Computed values

Compound; Symmetry; Method; Result
orthorhombic VPO₄; Cmcm, No. 63; DFT (r2SCAN); "density 3.77 g/cm³; energy above competing phases -52 meV/atom; cohesive energy 5.79 eV/atom"
ordered K₁.₂₅Na₀.₇₅S; I4̄2m, No. 121; HSEsol; net magnetic moment 0.00 μB/atom